Simulation summary

Ca2YNbO6 in P21/c; DFT (r2SCAN); formation energy -3.39 eV per atom